rutile O2Ti (P4_2/mnm), Ag atom occupying a Ti lattice site (Ag_Ti), charge 0, spin 1/2, about D2h symmetry, nucleus: Ag with 6 O at 2.00 to 2.09 Å, part of the defect and with the most spin; r²SCAN on HSE06 geometries (remark: transition-metal guests' couplings missed their lab check; this charge is never the stable one; the orbital term is left out, and may be large); axial ¹⁰⁷Ag hyperfine coupling b (A∥ = a + 2b): -24.0 MHz